| Crystal | Symmetry | Theory | Refractive index in r2SCAN | Birefringence in r2SCAN |
|---|---|---|---|---|
| CuPS | Cc, no. 9 | r2SCAN, on the structure from HSEsol, of the electrons alone, at long wavelengths | 3.288 | 0.068 |
| AsB2 | C2/m, no. 12 | r2SCAN, on the structure from r2SCAN, of the electrons alone | 2.901 | 0.453 |